First-principles data

r2SCAN meta-GGA gives germanium replacing yttrium in cubic Y$_{2}$O$_{3}$ [Ia$\bar{3}$, no. 206] (charge -1, on the Y site with 6 O at 2.28 Å) a net atomic charge from Bader analysis for one O atom 2.0 Å from the center of the defect of -1.43 e, a 2-atom average of the O net atomic charge (Bader) at 2.1 Å from the defect center of -1.42 e, a 2-atom average of the O net atomic charge (Bader) at 2.8 Å from the defect center of -1.42 e, a net atomic charge from Bader analysis for one O atom 2.9 Å from the center of the defect of -1.42 e, a 2-atom average of the Y net atomic charge (Bader) at 3.3 Å from the defect center of 2.20 e and a 2-atom average of the Y net atomic charge (Bader) at 3.5 Å from the defect center of 2.20 e.

r2SCAN meta-GGA gives a fluorine interstitial defect paired with a hydrogen interstitial defect in m-ZrO$_{2}$ (charge 0, atom: O with 1 H at 0.97 Å, 3 Zr at 2.21 to 2.37 Å, 1 F at 2.27 Å and 2 O at 2.51 to 2.69 Å, 1.0 Å from the defect) a ground-state Bader charge of O of -1.34 e and a Bader charge difference Δq of O (defective minus pristine crystal) of -0.04 e.

r2SCAN meta-GGA gives platinum replacing hafnium in ordered Hf$_{0.5}$Zr$_{0.5}$O$_{2}$ [Pc, no. 7] (polar orthorhombic phase, Hf and Zr in alternate (001) planes, charge 0) a 3-atom average of the O net atomic charge (Bader) at 2.0 Å from the defect center of -1.14 e, a 3-atom average of the O net atomic charge (Bader) at 2.1 Å from the defect center of -1.18 e, a net atomic charge from Bader analysis for one O atom 2.9 Å from the center of the defect of -1.26 e, a net atomic charge from Bader analysis for one Zr atom 3.2 Å from the center of the defect of 2.67 e, a net atomic charge from Bader analysis for one O atom 3.3 Å from the center of the defect of -1.31 e and a 2-atom average of the Zr net atomic charge (Bader) at 3.4 Å from the defect center of 2.67 e.

r2SCAN meta-GGA gives carbon replacing aluminum paired with fluorine replacing oxygen in α-Al$_{2}$O$_{3}$ (charge 0) a net atomic charge from Bader analysis for one O atom 1.5 Å from the center of the defect of -1.40 e, a net atomic charge from Bader analysis for one O atom 1.6 Å from the center of the defect of -1.41 e, a net atomic charge from Bader analysis for one O atom 2.2 Å from the center of the defect of -1.40 e, a net atomic charge from Bader analysis for one Al atom 2.3 Å from the center of the defect of 2.52 e, a net atomic charge from Bader analysis for one O atom 2.3 Å from the center of the defect of -1.64 e and a net atomic charge from Bader analysis for one O atom 2.4 Å from the center of the defect of -1.64 e.

r2SCAN on r2SCAN+rVV10 geometries predicts that an O atom (in a molecule with no bond to the surface; bonded to H and C; accepting 2 H bonds from O, donating an H bond to O) of intact adsorbed EtOH on α-cristobalite SiO$_{2}$(101) slab with single (Q3) silanols at a coverage of 4.9 nm⁻² (coverage 0.61 per nm²) has a Bader charge on O in the ground state of -1.21 e, a Bader atomic charge q(O) in the core-hole final state, hole charge counted of -0.75 e and a Bader electrons gained by the adsorbate upon core-hole creation (overestimates the charge transfer) of 0.13.

r2SCAN meta-GGA predicts that a hydrogen interstitial defect paired with interstitial oxygen in baddeleyite-type HfO$_{2}$ (charge +1, on the O site with 3 Hf at 2.04 to 2.14 Å) has a net atomic charge from Bader analysis for one O atom 2.7 Å from the center of the defect of -0.71 e, a net atomic charge from Bader analysis for one O atom 2.8 Å from the center of the defect of -1.35 e, a net atomic charge from Bader analysis for one O atom 3.1 Å from the center of the defect of -1.31 e, a net atomic charge from Bader analysis for one O atom 3.2 Å from the center of the defect of -1.29 e, a net atomic charge from Bader analysis for one O atom 3.5 Å from the center of the defect of -1.35 e and a net atomic charge from Bader analysis for one Hf atom 3.5 Å from the center of the defect of 2.67 e.

r2SCAN meta-GGA gives interstitial oxygen diffusion in TiSi [Pnma, no. 62] (at the highest saddle for diffusion along [010], O next to 1 Si and 2 Ti) a Bader charge on O of -1.55 e and an O Bader volume of 10.6 Å3.

r2SCAN meta-GGA gives carbon replacing oxygen paired with carbon replacing oxygen in c-In$_{2}$O$_{3}$ (charge +2, atom: O with 4 In at 2.10 to 2.28 Å, 3.3 Å from the defect) a ground-state Bader charge of O of -1.27 e and a Bader charge difference Δq of O (defective minus pristine crystal) of 0.02 e.

r2SCAN on r2SCAN+rVV10 geometries gives a surface O atom (bonded to H and Zn, and to In of the adsorbate; donating an H bond to O; 0.6 Å above the adsorbate-free surface's top heavy atom; one of 2 alike) beside reacted InMe3 (split into C2H6In (on O) and CH3 (on Zn)) on hydroxylated wurtzite ZnO(0001), with 5.6 bridging OH per nm² (coverage 0.92 per nm²) (remark: the slab has an unscreened polarization field; other products may be lower) a Bader charge on O in the ground state of -1.32 e and a Bader atomic charge q(O) in the core-hole final state, hole charge counted of -1.02 e.

r2SCAN meta-GGA predicts that oxygen replacing nitrogen paired with a silicon vacancy in β-Si$_{3}$N$_{4}$ [P6$_{3}$/m, no. 176] (charge -3, on the N site with 3 Si at 1.73 Å, atom: O with 2 Si at 1.62 to 1.63 Å, part of the defect) has a ground-state Bader charge of O of -1.62 e.

r2SCAN on r2SCAN+rVV10 geometries predicts that an O atom (bonded to C; O-C 1.14 Å; one of 6 alike) of gaseous dicobalt octacarbonyl (Co2(CO)8) (isolated molecule) has a Bader charge on O in the ground state of -1.12 e, a Bader atomic charge q(O) in the core-hole final state, hole charge counted of -0.66 e and a spread of the O 1s initial-state shifts across like atoms (highest minus lowest) of 0.21 eV.

r2SCAN on r2SCAN+rVV10 geometries predicts that a surface O atom (bonded to Ir, and to C of the adsorbate; 0.8 Å above the adsorbate-free surface's top heavy atom) beside reacted dicobalt hexacarbonyl tert-butylacetylene (split into C10H10Co2O4 (on Ir), CO (on Ir and O) and CO2 (with O from the slab, with no bond to the surface)) on Ir(111) with a quarter monolayer of O adsorbed at fcc hollows in a (2×2) pattern (coverage 0.98 per nm²) (remark: other products may be lower) has a Bader charge on O in the ground state of -1.04 e and a Bader atomic charge q(O) in the core-hole final state, hole charge counted of -0.70 e.

r2SCAN on r2SCAN+rVV10 geometries predicts that an O atom (bonded to N, and to Ti of the surface) of intact adsorbed NO on pristine (001) facet of C54-type TiSi$_{2}$ (coverage 0.64 per nm²) (remark: the thin slab distorts; the surface is metastable, as it has a lower form; at best metastable, as a reacted form is lower) has a Bader charge on O in the ground state of -0.67 e, a Bader atomic charge q(O) in the core-hole final state, hole charge counted of -0.46 e and a Bader electrons gained by the adsorbate upon core-hole creation (overestimates the charge transfer) of 0.70.

r2SCAN meta-GGA predicts that nitrogen replacing oxygen paired with niobium replacing tin in rutile SnO$_{2}$ (charge 0) has a net atomic charge from Bader analysis for one O atom 2.2 Å from the center of the defect of -1.27 e, a 2-atom average of the O net atomic charge (Bader) at 2.3 Å from the defect center of -1.27 e, a net atomic charge from Bader analysis for one O atom 2.4 Å from the center of the defect of -1.26 e, a net atomic charge from Bader analysis for one Sn atom 2.5 Å from the center of the defect of 2.52 e, a net atomic charge from Bader analysis for one Sn atom 2.8 Å from the center of the defect of 2.52 e and a 3-atom average of the O net atomic charge (Bader) at 3.1 Å from the defect center of -1.29 e.

r2SCAN on r2SCAN+rVV10 geometries predicts that an O atom (bonded to C and Si) of intact adsorbed Si(OEt)4 on bare Rh(111) (coverage 1.01 per nm²) has a Bader charge on O in the ground state of -1.39 e.

r2SCAN meta-GGA gives germanium replacing lanthanum in hexagonal La$_{2}$O$_{3}$ (charge +1, atom: O with 1 Ge at 1.78 Å and 3 La at 2.59 to 2.80 Å, 1.8 Å from the defect) a ground-state Bader charge of O of -1.34 e and a Bader charge difference Δq of O (defective minus pristine crystal) of 0.03 e.